DFT results

Fr2CeAg2Te4 (C2/m) / hybrid DFT (HSE06) / theoretical band gap: 0.8 eV
Zr2Sn (P63/mmc) / DFT (r2SCAN) / nearest neighbours (Zr–Sn): 2.92 Å / nearest neighbours (Zr–Zr): 2.99 Å
SrRuSbO6 (P312) / DFT (r2SCAN) / electrons per atom (filled shells, O 2p): 5.0 / band centre from the valence band top (filled shells, O 2p): -2.75 eV
In5Bi3 (Cmmm) / r²SCAN+rVV10 / reflectance (450 nm): 84 % / reflectance (550 nm): 81 % / reflectance (633 nm): 81 % / reflectance (650 nm): 82 %
Ti5CoSb2 (I4/mcm) / DFT (r2SCAN) / elastic constant (C11): 223 GPa / elastic constant (C12): 82.4 GPa / elastic constant (C13): 68.9 GPa / elastic constant (C33): 182 GPa / elastic constant (C44): 41.2 GPa / elastic constant (C66): 79.0 GPa
BaLa2Co (C2/m) / DFT (r2SCAN) / nearest neighbours (La–Co): 2.67 Å / nearest neighbours (Ba–Ba): 4.13 Å
BaPd2GeAs (I4/mmm) / DFT (r2SCAN) / width of hyperbolic range: 0.00 eV / mean interband ε2 from 800 to 2500 nm: 26
Rb2KAsO4 (I-42m) / DFT (r2SCAN) / volume: 21 Å³/atom
PdSO4 (C2/c) / r²SCAN shifted to the HSE06 gap / refractive index at long wavelengths: 1.86 / electronic permittivity: 3.46 / refractive index at 589 nm: 1.93 / birefringence at long wavelengths: 0.139 / birefringence at 589 nm: 0.153 / Abbe number: 14
Hg (R-3m) / DFT (r2SCAN) / absorption of a small sphere in water (400 to 700 nm): 12 μm²/μm³ / absorption of a small sphere in water (700 to 1350 nm): 10 μm²/μm³
Sc2Co3Ge5 (C2/c) / DFT (r2SCAN) / net magnetic moment: 0.0 μB/atom
Ni8PtGe2 (Immm) / DFT (r2SCAN) / Curie temperature: 7.6 K / mean field temperature: 13 K / Curie Weiss temperature: 13 K / magnon bandwidth: 77 meV
La8Al2Si (C2/m) / DFT (r2SCAN) / electrons per atom (filled shells, La 5d): 2.3 / band centre from the Fermi level (filled shells, La 5d): -1.29 eV / electrons per atom (filled shells, La 4f): 0.1 / band centre from the Fermi level (filled shells, La 4f): -0.91 eV / electrons per atom (filled shells, Al 3p): 2.1 / band centre from the Fermi level (filled shells, Al 3p): -1.31 eV
CsKSnO3 (Cmcm) / DFT (r2SCAN) / electron density of states mass: 0.43 m_e / effective density of conduction states at 300 K: 7.2e+18 per cm³ / distance to the next conduction band: 2.49 eV / hole mass: 2.4 m_e / hole density of states mass: 7.3 m_e / effective density of valence states at 300 K: 4.9e+20 per cm³
NbCoNiGa (F-43m) / DFT (r2SCAN) / formation energy: -0.3 eV/atom
Pb4As2S6ICl (Pmn21) / r²SCAN+rVV10 / electrons per atom (filled shells, S 3p): 4.5 / band centre from the valence band top (filled shells, S 3p): -2.30 eV / electrons per atom (filled shells, I 5p): 5.3 / band centre from the valence band top (filled shells, I 5p): -1.79 eV / electrons per atom (filled shells, Cl 3p): 5.5 / band centre from the valence band top (filled shells, Cl 3p): -2.49 eV
BaSrMgRh (R3m) / r²SCAN+rVV10 / mean interband ε2 from 800 to 2500 nm: 25
AuIr(SO4)2 (C2/m) / DFT (r2SCAN) / formation energy: -0.9 eV/atom
Sr3B2Se6 (C2/c) / hybrid DFT (HSE06) / theoretical band gap: 2.7 eV
K3MgMn2Cl9 (P-3m1) / r²SCAN+U+rVV10 / volume: 25 Å³/atom
ScHfFe2 (P4/mmm) / DFT (r2SCAN) / resistivity times mean free path along worst axis: 16.7 ×10⁻¹⁶ Ω m²
CsK2BS3 (Pmmn) / r²SCAN+rVV10 / hole mass (along a): 1.2 m_e / hole mass (along c): 1.5 m_e / hole mass (along b): 4.2 m_e
Sr4GaNbO8 (P21/c) / hybrid DFT (HSE06) / theoretical band gap: 4.8 eV
C11H15N3O3 (P21) / r²SCAN+rVV10 / mean Bader basin volume (C): 9.1 Å³ / mean Bader basin volume (H): 6.1 Å³ / mean Bader basin volume (O): 16.6 Å³ / mean Bader basin volume (N): 10.0 Å³
Ca2AuIn8 (P4/mmm) / DFT (r2SCAN) / resistivity times mean free path along worst axis: 17.0 ×10⁻¹⁶ Ω m²
Cu3FeCr8Se16 (P-4m2) / DFT (r2SCAN) / states at the Fermi level per eV per atom of its element (Cu 3d): 0.30 / states at the Fermi level per eV per atom of its element (Fe 3d): 0.29 / states at the Fermi level per eV per atom of its element (Cr 3d): 0.13 / states at the Fermi level per eV per atom of its element (Se 4p): 0.25
Au5Bi6 (C2/m) / r²SCAN+rVV10 / permittivity at 633 nm (ε1): -20 / permittivity at 633 nm (ε2): 25
NiS2 (R-3m) / r²SCAN+rVV10 / reflectance (450 nm): 47 % / reflectance (550 nm): 54 % / reflectance (633 nm): 54 % / reflectance (650 nm): 53 %
TaPd4Cu (C2/m) / DFT (r2SCAN) / states at the Fermi level: 0.41 per eV per atom
Ca2GeS4 (Pnma) / r²SCAN+rVV10 / distance to the next valence band: 0.00 eV
HfTiIn2 (P4/mmm) / DFT (r2SCAN) / absorption of a small sphere in water (400 to 700 nm): 15 μm²/μm³ / absorption of a small sphere in water (700 to 1350 nm): 5.6 μm²/μm³
Cs2CuAuCl6 (I4/mmm) / r²SCAN + SOC / valence spin splitting: 0.00 meV / valence spin splitting coefficient α: 0.00 eV Å / conduction spin splitting: 0.00 meV / conduction spin splitting coefficient α: 0.00 eV Å